DFT results

Ce1 Pt1 Si1 [I4$_{1}$md] / r²SCAN / ρ 9.41 g/cm³ / formation energy with respect to competing phases -56 meV/atom / E$_{coh}$ per atom 5.98 eV/atom / density of states at the Fermi level 1.01 per eV per atom
F13 Hf2 Na5 [C2/m] / r²SCAN / ρ 4.59 g/cm³ / formation energy with respect to competing phases -14 meV/atom / E$_{coh}$ per atom 5.09 eV/atom
Al2 Au1 Tb1 [Cmcm] / r²SCAN / ρ 8.80 g/cm³ / formation energy with respect to competing phases 14 meV/atom / density of states at the Fermi level 0.25 per eV per atom
Rh1 Ta5 [C2/m] / r²SCAN / ρ 16.22 g/cm³ / formation energy with respect to competing phases -1 meV/atom / E$_{coh}$ per atom 7.78 eV/atom / density of states at the Fermi level 0.55 per eV per atom
LaAu3 [P63/mmc] / r²SCAN / ρ 13.36 g/cm³ / E$_{coh}$ per atom 4.27 eV/atom / density of states at the Fermi level 0.35 per eV per atom
O16 Si1 Zn15 [Cm] / B3LYP / ρ 5.29 g/cm³ / formation energy with respect to competing phases 79 meV/atom
Ag2AuInBi2 [Cmcm] / r²SCAN+rVV10 / ρ 10.79 g/cm³ / formation energy with respect to competing phases 112 meV/atom / E$_{coh}$ per atom 2.96 eV/atom / density of states at the Fermi level 0.35 per eV per atom
ZrV2Se4 [Cm] / r²SCAN+rVV10 / ρ 5.81 g/cm³ / formation energy with respect to competing phases -5 meV/atom / E$_{coh}$ per atom 5.09 eV/atom